DFT results

[r2SCAN+rVV10] Si(100)-(2×1):H with one H per dimer atom, etch step H2O2(g) → H2O (near the surface, with no covalent bond to it) + O (on the site's neighbour Si and a further Si), with the surface's Si-Si parted (the first reaction of H2O2 near the C-Si back bond of (*Si)2(*SiH)CH; C in place of the reacting Si atom), in-plane cell area of 1.18 nm²: μ_⊥(TS) − μ_⊥(initial surface) per cell, positive toward the vacuum = 0.16 e Å, Hirshfeld charge on the reacting Si atom at the transition state = 0.13 e, Hirshfeld charge on the reacting C atom at the transition state = -0.26 e, Δμ_⊥ per cell (initial surface → adsorbed products, outward positive) = -0.01 e Å